Calculated properties

[r2SCAN+rVV10] niobium(110)–anti-CdI2-structured diniobium carbide (01−12) interface: work of separation = 3.90 J/m², work of adhesion (capped at twice the metal surface energy) = 3.90 J/m², wetting angle = 55 deg, vertical distance across the interface = 1.93 Å
[r2SCAN+rVV10] titanium digermanide (111)/BaO2H2(10-1) junction: shortest film–substrate distance = 1.76 Å, interface dipole = 2.01 eV
[r2SCAN+rVV10] mercuric iodide/molybdenum disulfide van der Waals heterostructure: interlayer adhesion energy = 11.45 meV/Å^2, d_interlayer = 3.529 Å, interface dipole = -0.031 eV
[r2SCAN+rVV10] xenon(111)/yttrium tantalate (010) junction: work of separation = 0.20 J/m², shortest film–substrate distance = 3.54 Å, interface dipole = -0.24 eV
[DFT-r2SCAN] Ti5Si3 on Si(110), with segregated As: interfacial energy per unit area (γ_int) = 0.49 J/m²
[r2SCAN+rVV10] Ibam SiSe2(100) on Pnma SrZnO2(001): work of separation = 0.29 J/m², shortest film–substrate distance = 2.80 Å, interface dipole = 0.04 eV
[r2SCAN+rVV10] Pm-3m LuPd(111) on Pnma SrCaGe(001) (remark: this method failed a lab check: work of separation): work of separation = 1.79 J/m²
[DFT-r2SCAN] O as an interstitial at the interface of Si0.75Ge0.25 on Si(001), 0.84×10¹⁴ per cm² (remark: the alloy is an ordered stand-in; a nearly equal site gives another shift): ΔE_seg (bulk Si → interface) = -0.04 eV, E_seg (relative to bulk Si0.75Ge0.25) = 0.02 eV, change in the band offsets of Si0.75Ge0.25 relative to Si = 0.02 eV
[r2SCAN with HSE06 band edges] yttrium monosilicide/silicon(110) stack, with Se segregated at the interface (remark: this method failed its lab check): n-type barrier height = 0.58 eV, p-type barrier height = 0.54 eV
[r2SCAN+rVV10 with HSE06 band edges] titanium aluminide (101) on Y3TaO7(110) (remark: this method failed a lab check: a barrier's change between two metals on one substrate): n-type barrier height = 0.42 eV, p-type barrier height = 4.64 eV
[r2SCAN+rVV10] Fm-3m BaF2(111) on Im-3m Ta(110) (remark: this method missed its lab check): film electronic permittivity (out-of-plane) = 2.30
[DFT-r2SCAN] crystalline HfWN2 deposited on a-ZrO2, interfacial oxygen 2 nm⁻² (remark: a learned potential made the glass; this method failed its lab check): effective work function (EWF) = 3.785 eV